Simulation summary

## bare W(110), band of the antisymmetric W-C stretch of C bonded to O and three W (mixed with the skeletal bend at C bonded to O and three W; the lower in wavenumber of 2 such; one mode per cell) at the reacting site after the step Mo(CO)6 → Mo(CO)5* + CO*, 1.1 nm² cell
rev-vdW-DF2 results
remark: not checked against measurements; the product may have lower forms
IR intensity per cell with the field normal to the surface: 0.1 km/mol

## fluorinated α-Al2O3(0001), θ(F) = 10.2 nm⁻², ligand transfer F* + BCl3 → Cl* + BFCl2, which hands Cl to a top Al atom (originally bonded to 2 O and 2 F), 1.37 nm² cell
transition-state theory on rev-vdW-DF2//r2SCAN+rVV10 results
remark: r2SCAN+rVV10 missed its lab check on barriers; a lower path may exist; the starting site has a lower form
base-10 logarithm of the forward rate per unoccupied site in s⁻¹, from the gas at 1 Torr, 150 °C: 3.4
base-10 logarithm of the forward rate per unoccupied site in s⁻¹, from the gas at 1 Torr, 250 °C: 3.0
base-10 logarithm of the forward rate per unoccupied site in s⁻¹, from the gas at 1 Torr, 350 °C: 2.8

## HI* on Si-terminated tetragonal MoSi2(112) with I* preadsorbed at 6.5 nm⁻², 1.24 nm² cell
RPBE//rev-vdW-DF2 results
remark: the same calculation in rev-vdW-DF2 missed its lab check on clean surfaces; the surface itself rearranges; the layer has a lower arrangement that the search missed
E_ad (negative = bound): 0.07 eV

## gaseous AlFBr2, name: dibromofluoroaluminium
binary-encounter-Bethe (BEB) theory on G0W0 levels//ωB97X-D3(BJ) results
remark: not checked against measurements
⟨σ_ion v⟩ for Maxwellian electrons at kT_e = 2 eV: 2.3e-16 m³/s
⟨σ_ion v⟩ for Maxwellian electrons at kT_e = 3 eV: 2.2e-15 m³/s
⟨σ_ion v⟩ for Maxwellian electrons at kT_e = 5 eV: 1.6e-14 m³/s
⟨σ_ion v⟩ for Maxwellian electrons at kT_e = 10 eV: 8.3e-14 m³/s

## a single Fe adatom on Au(111)
r2SCAN+rVV10 results
distance to the closest Au atom at the energetically most favorable site: 2.51 Å
perpendicular height over the clean surface's highest atom, in the most favorable site: 1.75 Å
Bader charge in the most favourable adsorption site: 0.67 e
magnitude of the adatom's Hirshfeld magnetic moment (spin only) at the lowest-energy site: 3.51 μ_B
energy in the hcp hollow less that in the fcc hollow: 0.047 eV

## O vacancy near the Al2O3/As-terminated GaAs(001) interface, 2.2 Å into the amorphous Al2O3 from interface 1, the upper As-terminated (001) face of GaAs against Al2O3, at a site bonded to 4 Al
HISS results
remark: one site in one model; a metastable level in HSE06; a nearby site is lower; a lower state of another sort isn't counted; includes a wider rearrangement of the stack; not converged with the cell's size; a lower structure may be missing; the same calculation in HSE06 missed its lab check
(+2/+1) charge transition level above the VBM of GaAs: 0.38 eV

## V_O–2H complex near the SiO2/GaN(1-100) interface, 0.7 Å into the amorphous SiO2 from interface 1
HSE06 results
remark: one site in one model; a metastable level; includes a wider rearrangement of the stack; this method missed its lab check
(+2/+1) charge transition level above the VBM of GaN: 3.00 eV

## adsorbate-free Mo(110), band of the umbrella of CH3 bonded to two Mo and Pt (mixed with the umbrella of CH3 bonded to Pt; 2 modes per cell) at the reacting site after the step Pt(MeCp)Me3 → Pt(MeCp)Me2* + Me*, 1.1 nm² cell
r2SCAN+rVV10 results
remark: such values missed their lab check in r2SCAN+rVV10; other bonds also changed, which the equation doesn't show; the product may have lower forms
intensity-weighted band centre (harmonic): 1183 cm^-1
ν̃_harm with H replaced by ²H: 906 cm^-1